| Compound | Symmetry | Case | Functional | Remark | Distance between the Ta-N neighbours that the load stretches most (at 12% mean linear strain) [Å] | Distance between the Ta-N neighbours that the load stretches most (at 14% mean linear strain) [Å] | Distance between the Ta-N neighbours that the load stretches most (at 16% mean linear strain) [Å] | Distance between the Ta-N neighbours that the load stretches most (at 18% mean linear strain) [Å] | Distance between the Ta-N neighbours that the load stretches most (at 20% mean linear strain) [Å] |
|---|---|---|---|---|---|---|---|---|---|
| TaN | P-6m2 | WC-type structure, in hydrostatic tension | DFT-r2SCAN | past the first instability in r2SCAN | 2.488 | 2.532 | 2.575 | 2.619 | 2.662 |